DFT results

crystal; space group; system; lab value; theory; result
Y2O2Se; P-3m1; neutral Y vacancy, 30-atom cell, from the pure elements; -; SevenNet-0 (machine-learned potential); formation energy 9.33 eV
TiTaMo2Si8; C222; -; -; PBEsol; density of states N(E) averaged over approximately EF ± 0.4 eV 0.394 states/eV per atom
ScSbSe2Te; R3m; -; -; LDA; me* 0.52 m_e
TaNbC; C2/m; phosphorus atom occupying a carbon lattice site, doped at 1 in 8, biaxially strained by +1.5% in the (11-20) plane; -; PBE; "unit cell dimension a 5.505 angstrom; lattice parameter b 3.155 angstrom; c-axis lattice parameter 10.09 angstrom; average bond length at the dopant site (6 nearest neighbors) 2.345 angstrom; per-atom volume change ΔV/V0 1.650 %"
CuAgCl2; P-4m2; -; -; PBE; "crystal density 4.291 g/cm³; average nearest-neighbor distance 2.422 angstrom; average bond length from Cu to its 4 closest atoms 2.355 angstrom; average bond length from Ag to its 4 closest atoms 2.621 angstrom"
(100)-oriented Cs2PdI2F4 surface; C2/m; slab thickness = 4.4 Å; -; PBE; specific surface energy 0.12 J/m2
cubic BaZrO3; Pm-3m; Sr substituting for Ba, 1 in 8; undoped BaZrO3 (cubic perovskite, Pm-3m): band gap 5.3 eV; PBEsol; "calculated largest energy gap near the Fermi level 3.127 eV; calculated ε(lowest unoccupied) − ε(highest occupied) 3.127 eV"
γ-HMnO2; P21/c; neutral missing oxygen atom (4-fold site), vs. pure elements, 32 atoms/cell; -; r2SCAN; formation energy 3.85 eV
NiAs-type VP; P63/mmc; (10-10) surface, 5.4 Å film; -; PBEsol; density of states N(E) averaged over approximately EF ± 0.2 eV 0.973 states/eV per atom
Cs2SnI6; Fm-3m; (111) surface, 20.9 Å film; -; PBE; EA 5.29 eV
SnGeO4; I-4m2; -; -; MACE-MPA-0 (machine-learned potential); atomic volume 12.6 Å3/atom
ZrMoN2; P-6m2; -; -; PBE; atomic volume 11.0 Å3/atom
(11-20)-oriented LaLuO3 surface; P3m1; slab thickness = 5.6 Å; -; PBEsol; IP 3.99 eV
(100)-oriented CsCNS surface; Pnma; slab thickness = 15.9 Å; -; HSE06@PBE; calculated bandgap energy 5.16 eV
BiSbTe3; R3m; -; -; PBE+D3(BJ); atomic volume 32.3 Å3/atom
skutterudite IrSb3; -; neutral missing iridium atom, calculated in a cell of 32 atoms; -; r2SCAN; "average outward breathing displacement of the defect's nearest neighbours -0.063 angstrom; maximum change in position of a host atom 0.085 angstrom"